Computed values

tetragonal Nb2FeB2 in P4/mbm; OFR2; ΔEf -0.66 eV atom⁻¹
hexagonal Ti4SnPN2 in P-6m2; HSE (remark: doubtful: it includes the strain energy of another functional's geometry); ΔEf -1.33 eV atom⁻¹
K4Mg4As2BiSb in I4mm; LDA; ΔEf -0.64 eV atom⁻¹
orthorhombic ordered CaHf1.5Zr0.5Ir2 in C222; SevenNet-0 (machine-learned potential); ΔEf -0.68 eV atom⁻¹
In2SnO5 in Cmcm; GGA-PBEsol; ΔEf -1.63 eV atom⁻¹
monoclinic La2Ir2Ga3 in C2/m; r²SCAN; ΔEf -0.79 eV atom⁻¹
cubic Ra2LaOsO6 in Fm-3m; GGA-PBEsol (remark: not the ground state); ΔEf -2.43 eV atom⁻¹
monoclinic RhSb3Se6S2 in C2/m; rMS-RPBEl (remark: doubtful: it includes the strain energy of another functional's geometry); ΔEf -0.14 eV atom⁻¹